DFT results

LaIn3Te4 (R-3m)
functional: r²SCAN+rVV10
mean Bader atomic volume of lanthanum: 23.8 Å3
mean Bader atomic volume of indium: 25.5 Å3
mean Bader atomic volume of tellurium: 40.9 Å3

Zn7Ga12Al (R-3)
functional: r2SCAN
heat of formation: 0.1 eV per atom

Mo3NiTi4 (Pmmm)
functional: r2SCAN
Drude plasma energy ħΩ_p: 5.24 eV
√⟨v_F²⟩: 3.80 ×10⁵ m/s
product of resistivity and mean free path: 7.48 ×10⁻¹⁶ Ω m²
lowest plasma frequency ωp: 3.96 eV
maximum Drude plasma frequency: 6.52 eV
ρλ product along the best axis: 5.04 ×10⁻¹⁶ Ω m²

Ca2Pt2Zn (C2/c)
functional: r2SCAN
D(EF): 0.34 per eV per atom